r2SCAN gives Ag3 Gd3 Ge2 Si1 (#174) an energy relative to the composition-weighted average of GdAgSi and GdAgGe in their P$\bar{6}$2m forms of 0.190 meV per atom, a Poisson's ratio from the Hill-averaged bulk and shear moduli of 0.251, an aggregate compressional wave velocity V$_{P}$ of 4.309 km s⁻¹, a transverse elastic wave velocity in the polycrystal of 2.485 km s⁻¹ and an elastic Debye temperature θ$_{D}$ of 298.2 K.